First-principles data

Calculations on a substitutional vanadium impurity in face-centered cubic Rh with GGA-PBEsol (remark: this method missed its lab check) yield a V_rel of -0.9 Å^3, a strain derivative of the formation energy under tensile biaxial strain in the (111) plane of 25 meV/% and a strain coefficient of the formation energy for uniaxial stress along [100], tension positive of 6 meV/%.

With r²SCAN, we obtain for a substitutional phosphorus impurity complexed with a substitutional phosphorus impurity in diamond-cubic Ge [Fd-3m] (most favourable atomic arrangement for each defect charge) (remark: the pair may not be bound) a relaxation volume for q = +2, EF at the VBM of -4.1 Å^3, a relaxation volume in charge state +2 with the Fermi level at the conduction band minimum of 10.8 Å^3, a slope of defect formation energy vs. (001) biaxial tensile strain, charge state +2, Fermi level at VBM of 24 meV/%, a dE_f/dε for uniaxial stress ∥ [110] (ε > 0 in tension, q = +2, EF = E_VBM, min. over orientations) of 11 meV/% and a maximum strain derivative of the defect formation energy over orientations, uniaxial tension along [110], charge state +2, Fermi level at the VBM of 12 meV/%.

With HSE, we obtain for titanium substituting for gallium in beta-Ga2O3 (most favourable atomic arrangement for each defect charge) (remark: not checked against measurements) a relaxation volume in charge state 0 of 3.4 Å^3.

With DD-r2SCAN, we obtain for cobalt substituting for hafnium in ordered Hf0.5Zr0.5O2 [Pc] (atomically ordered alloy, global-minimum geometry for each charge state q) (remark: not checked against measurements) a relaxation volume for q = -1, EF at the VBM of -1.0 Å^3 and a relaxation volume in charge state -1 with the Fermi level at the conduction band minimum of -3.1 Å^3.

Calculations on a vacancy complexed with hydrogen in an interstitial position in diamond cubic Si (most favourable atomic arrangement for each defect charge) with HSE yield a relaxation volume in charge state 0 of -9.6 Å^3, a minimum dE_f/dε over defect orientations for biaxial tensile strain in the (001) plane, charge state 0 of 14 meV/%, a largest (most positive or least negative) strain derivative of the formation energy among defect orientations, (001) biaxial tension, q = 0 of 195 meV/%, a lowest slope of formation energy vs. tensile strain among defect orientations, uniaxial stress along [110], charge 0 of -13 meV/% and a strain derivative of the defect formation energy for uniaxial stress along [110] (tensile strain positive), charge state 0, maximum over defect orientations of 192 meV/%.

Calculations on Os vacancy in OsAl [Pm-3m] with r²SCAN yield a ΔV_rel, 216-site supercell of -2.2 Å^3 and a separation between the vacancy center and the closest aluminum atom of 2.56 Å.

Calculations on the indium vacancy complexed with hydrogen in an interstitial position in cubic InP [F-43m] (most favourable atomic arrangement for each defect charge) with r²SCAN yield a relaxation volume for q = -1, EF at the VBM of -10.4 Å^3, a relaxation volume in charge state -1 with the Fermi level at the conduction band minimum of -24.1 Å^3, a (dE_f/dε_∥)_min over orientations, (001) biaxial strain, tension positive, q = -1, EF = E_VBM of 21 meV/%, a max. slope of formation energy vs. (001) biaxial tensile strain across orientational variants of the defect, q = -1, EF = VBM of 50 meV/%, a dE_f/dε for uniaxial stress ∥ [110] (ε > 0 in tension, q = -1, EF = E_VBM, min. over orientations) of -3 meV/% and a maximum strain derivative of the defect formation energy over orientations, uniaxial tension along [110], charge state -1, Fermi level at the VBM of 34 meV/%.

With RPBE, we obtain for phosphorus substituting for aluminum in theta-Al2Cu [I4/mcm] (remark: not checked against measurements) a V_rel of -2.3 Å^3, a strain derivative of the formation energy under tensile biaxial strain in the (001) plane of 58 meV/% and a strain coefficient of the formation energy for uniaxial stress along [100], tension positive of 19 meV/%.

With DD-r2SCAN, we obtain for a carbon antisite on the silicon site complexed with oxygen substituting for carbon in 4H-CSi (most favourable atomic arrangement for each defect charge) (remark: not checked against measurements) a relaxation volume for q = +2, EF at the VBM of -8.7 Å^3, a relaxation volume in charge state +2 with the Fermi level at the conduction band minimum of -7.8 Å^3, a slope of defect formation energy vs. (001) biaxial tensile strain, charge state +2, Fermi level at VBM of 87 meV/%, a dE_f/dε for uniaxial stress ∥ [100] (ε > 0 in tension, q = +2, EF = E_VBM, min. over orientations) of -22 meV/% and a maximum strain derivative of the defect formation energy over orientations, uniaxial tension along [100], charge state +2, Fermi level at the VBM of 148 meV/%.

With r²SCAN, we obtain for cadmium substituting for magnesium in rock-salt MgO (most favourable atomic arrangement for each defect charge) (remark: not checked against measurements) a relaxation volume for q = +1, EF at the VBM of 8.7 Å^3 and a relaxation volume in charge state +1 with the Fermi level at the conduction band minimum of 18.5 Å^3.

Calculations on magnesium substituting for hafnium complexed with hydrogen in an interstitial position in HfO2 [Pca2_1] (most favourable atomic arrangement for each defect charge) with r²SCAN (remark: not checked against measurements) yield a relaxation volume for q = -1, EF at the VBM of 1.9 Å^3, a relaxation volume in charge state -1 with the Fermi level at the conduction band minimum of 0.2 Å^3, a slope of defect formation energy vs. (001) biaxial tensile strain, charge state -1, Fermi level at VBM of -7 meV/% and a dE^f/dε under [100] uniaxial tension, charge state -1, EF = EV of 13 meV/%.

Calculations on tantalum substituting for aluminum in sapphire (Al2O3) (most favourable atomic arrangement for each defect charge) with DD-r2SCAN (remark: not checked against measurements) yield a relaxation volume for q = +1, EF at the VBM of 9.6 Å^3 and a relaxation volume in charge state +1 with the Fermi level at the conduction band minimum of 17.6 Å^3.